First-principles data

trigonal Rb2AgRhH6 (P-3m1) was studied in OFR2, where its E_f equals -0.27 eV/atom.